DFT results

Calculations on substitutional cobalt on the indium site in ordered In0.25Al0.75P [P-43m] (ordered alloy) with DD-RSH-CAM (remark: this charge state isn't settled) yield a minimum Co–P interatomic distance in charge state +1 of 2.40 Å, a magnitude of the Co displacement from its lattice site for defect charge +1 of 0.01 Å, a minimum Co–P interatomic distance in charge state 0 of 2.41 Å, a magnitude of the Co displacement from its lattice site for defect charge 0 of 0.01 Å, a minimum Co–P interatomic distance in charge state -1 of 2.42 Å and a magnitude of the Co displacement from its lattice site for defect charge -1 of 0.00 Å.